Calculated properties

CuMn2SnO6 (R3) by PET-OMat-S (machine-learned potential) (remark: without LO-TO splitting) => ω_max(Γ) 561 cm-1
CsRbGe₂F₆ (Pm, monoclinic) by PET-MAD-S 1.6 (machine-learned potential) (remark: without LO-TO splitting) => ω_max(Γ) 562 cm-1
KScSe2 (R-3m) by DFT-PBEsol (remark: without LO-TO splitting) => ω_max(Γ) 275 cm-1
Ni₅SiAs (P4/mmm, tetragonal), +1% strain applied along the [001] axis by DFT-r2SCAN (remark: without LO-TO splitting) => ω_max(Γ) 327 cm-1